## rhombohedral potassium lanthanum bromide (K₃LaBr₆) (space group R3̄), strontium substitutional on potassium (SrK) (site 1 of 2), 1 in 12
r2SCAN+rVV10 results
remark: doubtful: the moment doesn't fit the electron count, so bands are partly filled on this k-mesh
calculated width of the largest electronic gap close to EF: 5.057 eV
calculated HOMO-LUMO gap: 0.000 eV

## NiAlNO (space group P4/nmm), (100) surface, 3.5 Å film
PBEsol+DMFT results
largest long-lived d-shell local moment in the paramagnetic state: 0.223 Bohr magnetons
largest instantaneous d-shell magnetic moment: 1.139 Bohr magnetons

## monoclinic iron niobium oxide (FeNb₂O₆) (space group C2/m), (010) surface, 7.5 Å film
DFT-r2SCAN results
conduction band minimum below the vacuum level: 3.2 eV

## Pt2S3Se (space group P21/m), sheet, 2 layers
rev-vdW-DF2 results
cleavage energy: 0.4 J/m2